DFT results

Li3NbO4 (P2/c), point defect Mg_Li, on the 2e position, fractional coordinates 0, 0.63, 0.25 by r2SCAN with HSE06 band edges => no-phonon line energy for hole trapping by the defect in charge state 0 4.37 eV, Franck–Condon shift for hole capture at charge 0 1.26 eV, mean energy of the phonons coupled to hole capture by a centre of charge 0 65 meV, lower bound on the HR factor for hole capture at charge 0 19.3, classical NMP hole-capture barrier (initial charge state 0) 1.93 eV, emission peak energy for radiative hole capture in charge state 0 3.11 eV
Ba3Sc4O9 (R-3m), La on Ba's site, site 6c at 0 0 0.42 by r2SCAN with HSE06 band edges => no-phonon line energy for hole trapping by the defect in charge state 0 4.02 eV, Franck–Condon shift for hole capture at charge 0 0.63 eV, mean energy of the phonons coupled to hole capture by a centre of charge 0 59 meV, lower bound on the HR factor for hole capture at charge 0 10.6, classical NMP hole-capture barrier (initial charge state 0) 4.61 eV, emission peak energy for radiative hole capture in charge state 0 3.40 eV